Formula, Space group, Case, Theory, Result
orthorhombic-I HfO2, Pbca, "C on O's site, site 8c at 0.13 0.71 0.37", r²SCAN with HSE06 band edges, (3+/4+) defect level above the top of the valence band 2.24 eV; (3+/4+) defect level below the bottom of the conduction band 3.73 eV; (+/3+) defect level above the top of the valence band 2.81 eV; (+/3+) defect level below the bottom of the conduction band 3.16 eV; (2-/-) defect level above the top of the valence band 3.77 eV; (2-/-) defect level below the bottom of the conduction band 2.20 eV
cubic perovskite strontium cobaltite(210) surface, -, "O (out of CoO2) termination above Sr (out of SrO) and CoO2 and, on the other side, O (out of SrO) termination above CoO (out of CoO2) and SrO", DFT (r2SCAN), average surface formation energy 1.03 J/m²; mean tensile surface stress averaged over in-plane directions 0.6 N/m